We ran r2SCAN on MgTiB<sub>4</sub> in Immm and found that its volume per atom is 9.0 Å³ per atom.
We ran r2SCAN on KHgSb in P4/nmm and found that its volume per atom is 32.6 Å³ per atom.
We ran r2SCAN on Li<sub>3</sub>Pt<sub>4</sub>Al in P-6m2 and found that its volume per atom is 14.1 Å³ per atom.
We ran r2SCAN on half-Heusler MgCuBi in F-43m and found that its volume per atom is 21.4 Å³ per atom.
When Ba<sub>2</sub>LaN<sub>2</sub>Cl in Cm (spin polarisation off) is calculated with r²SCAN+rVV10, the volume per atom is 23.8 Å³ per atom.
We ran r²SCAN+rVV10 on Ga<sub>2</sub>OF<sub>2</sub> in C2/c and found that its volume per atom is 15.3 Å³ per atom.
We ran r²SCAN+rVV10 on Ti5SiSb2 in I4/mcm and found that its volume per atom is 17.1 Å³ per atom.
We ran r²SCAN+rVV10 on Ra<sub>3</sub>SiO in Pnma and found that its volume per atom is 33.5 Å³ per atom.